Q: What does PBEsol give for the (100) facet of TaAsP in No. 12 (8.0 Å film)?
A: The ⟨d_NN⟩ is 2.508 Å, the separation of the film's two opposite outermost atomic planes is 7.001 Å and the shortest interatomic distance d_min is 2.357 Å.

Task: estimate the PBEsol result for the (112̄0) facet of GaAl₄P₂Sb₃ in No. 160 (8.3 Å film).
Answer: ⟨d_NN⟩ 2.495 Å, separation of the film's two opposite outermost atomic planes 7.306 Å and shortest interatomic distance d_min 2.321 Å

Q: What does r2SCAN give for the (100) facet of TiMoC (titanium molybdenum carbide) in No. 119 (8.5 Å film)?
A: The ⟨d_NN⟩ is 2.041 Å, the separation of the film's two opposite outermost atomic planes is 6.639 Å and the shortest interatomic distance d_min is 1.986 Å.

Q: What does PBEsol give for the (110) surface of WMo3 in P4/mmm (8.9 Å film)?
A: The ⟨d_NN⟩ is 2.649 Å, the separation of the film's two opposite outermost atomic planes is 6.518 Å and the shortest interatomic distance d_min is 2.641 Å.

Task: estimate the PBE result for the (100) facet of SrLaBi intermetallic in No. 139 (4.9 Å film).
Answer: ⟨d_NN⟩ 3.371 Å, separation of the film's two opposite outermost atomic planes 3.526 Å and shortest interatomic distance d_min 3.361 Å

Task: estimate the PBE result for the (10-10) surface of Na2ClBr in R-3m (10.8 Å film).
Answer: ⟨d_NN⟩ 2.737 Å, separation of the film's two opposite outermost atomic planes 9.766 Å and shortest interatomic distance d_min 2.602 Å

Q: What does LDA give for a (100) film of PtZnAl4 (about 9 Å thick, with Tl for the outermost Al)?
A: The ⟨d_NN⟩ is 2.554 Å, the thickness between the outermost atoms is 9.012 Å and the separation between a replacement atom and the closest atom in the rest of the thin film is 2.776 Å.

Q: What does PBE give for the (100) facet of CaMg intermetallic in No. 65 (7.8 Å film)?
A: The ⟨d_NN⟩ is 3.265 Å, the separation of the film's two opposite outermost atomic planes is 6.109 Å and the shortest interatomic distance d_min is 3.057 Å.